| crystal | space group | case | method | remark | result |
|---|---|---|---|---|---|
| tetragonal ZrTiAl₆ | P4/nmm, #129 | 2 + 2 superlattice | EAM (force field) | - | polycrystalline shear modulus in the Voigt-Reuss-Hill approximation 11.83 GPa; polycrystalline Young's modulus (Hill) 33.42 GPa; ν_VRH 0.413; longitudinal wave velocity of the polycrystalline aggregate 4.755 km s⁻¹; isotropic aggregate VS 1.829 km s⁻¹; elastic Debye temperature θD 237.1 K |
| CaMgSbI | - | two-dimensional crystal, two layers, parallel, I over Ca | HSE06+D3 | - | VBM depth below vacuum 5.58 eV |
| rhombohedral NaLiPbGeBr₆ | R3, #146 | - | DFT-r2SCAN | doubtful | me* 0.80 m0 |
| hexagonal AmI₃ | P6₃/m, #176 | - | HISS | - | maximum local spin moment 5.950 μ_B |
| trigonal YAgTe₂ | P3̄m1, #164 | - | DFT-PBEsol | doubtful: the gap is so narrow that the bands may be inverted | hole effective mass (harmonic mean over directions) 0.190 m0 |
| orthorhombic VWO₄ | Pmn2₁, #31 | 2 + 2 superlattice | DFT-r2SCAN | - | net spin moment 0.36 Bohr magnetons per atom |
| orthorhombic Pt₅Sn | Cmmm, #65 | - | PET-OMat-S (machine-learned potential) | - | polycrystalline shear modulus in the Voigt-Reuss-Hill approximation 36.31 GPa; polycrystalline Young's modulus (Hill) 102.9 GPa; ν_VRH 0.417; longitudinal wave velocity of the polycrystalline aggregate 3.710 km s⁻¹; isotropic aggregate VS 1.399 km s⁻¹; elastic Debye temperature θD 186.3 K |
| monoclinic La₂NiPtCu₄ | Pc, #7 | 2 + 2 superlattice | PET-OMat-S (machine-learned potential) | - | polycrystalline shear modulus in the Voigt-Reuss-Hill approximation 26.62 GPa; polycrystalline Young's modulus (Hill) 71.82 GPa; ν_VRH 0.349; longitudinal wave velocity of the polycrystalline aggregate 3.655 km s⁻¹; isotropic aggregate VS 1.762 km s⁻¹; elastic Debye temperature θD 220.9 K |
| BSe | - | two-dimensional crystal, two layers, turned 180°, Se over Se | DFT (LDA) | - | calculated band gap Eg 2.45 eV |
| trigonal MnSeS | P3m1, #156 | 1 + 1 superlattice | DFT-r2SCAN | - | net spin moment 1.00 Bohr magnetons per atom |
| orthorhombic TiGeO₄ | Cmmm, #65 | 1 + 1 superlattice | AM05 | - | photon energy at which the absorption coefficient reaches 10 μm⁻¹ 3.117 eV; reflectance R at λ = 589 nm 21.90 %; real part of the complex refractive index at 589 nm 2.755; imaginary part of the refractive index at 589 nm 0.097; real part of the complex refractive index at 193 nm 2.303; imaginary part of the refractive index at 193 nm 1.173 |
| tetragonal SrZnPF | P4/nmm, #129 | - | DFT-PBEsol | - | formation energy per atom -1.93 eV per atom |
| orthorhombic YbNiPtAs₂ | Cmme, #67 | 1 + 1 superlattice | SCAN | 4f levels left out | calculated band gap Eg 0.00 eV |
| tetragonal Ba₂Sr₂SbBiO | I4mm, #107 | 1 + 1 superlattice | DFT-PBEsol | - | formation energy per atom -1.51 eV per atom |
| rhombohedral ZnSnTe₂ | R3̄m, #166 | 1 + 1 superlattice | DFT (LDA) | - | formation energy per atom -0.20 eV per atom |
| orthorhombic MnFePtNi₃ | Pmmm, #47 | 2 + 2 superlattice | DFT-PBEsol | - | V/N 11.8 Å^3/atom |
| monoclinic Pt₂InGaSi₂ | P2₁/m, #11 | 2 + 2 superlattice | DFT-r2SCAN | - | V/N 17.7 Å^3/atom |
| CdHgSe2 | P-4m2 | 3 + 3 superlattice | SCAN | - | calculated band gap Eg 0.00 eV |
| tetragonal VCrPt₂ | P4/mmm, #123 | 1 + 1 superlattice | MACE-MPA-0 (machine-learned potential) | - | polycrystalline shear modulus in the Voigt-Reuss-Hill approximation 117.5 GPa; polycrystalline Young's modulus (Hill) 292.4 GPa; single-crystal elastic constant C11 349.5 GPa; single-crystal elastic constant C12 75.60 GPa; single-crystal elastic constant C13 128.8 GPa; single-crystal elastic constant C33 355.3 GPa |
| tetragonal Hf₂Ir₃ | I4/mmm, #139 | - | DFT-r2SCAN | - | formation energy per atom -0.80 eV per atom |
| tetragonal Fe₆AlCd | P4̄m2, #115 | 2 + 2 superlattice | DFT-PBEsol | - | formation energy per atom 0.13 eV per atom |
| rhombohedral Nb₂Ta₂Co₆AgIr | R3m, #160 | 2 + 2 superlattice | MACE-MPA-0 (machine-learned potential) | - | V/N 13.8 Å^3/atom |
| tetragonal Ti₄CN | I4̄m2, #119 | 1 + 1 superlattice | DFT-r2SCAN | - | calculated band gap Eg 0.00 eV |
| hexagonal RbGaAsH | P6₃mc, #186 | - | DFT-HSE06 | - | a 4.096 Å; unit-cell parameter c 12.80 Å; calculated density 4.128 g/cc; average nearest-neighbour interatomic distance 2.128 Å; average Ga nearest-neighbor distance 1.640 Å |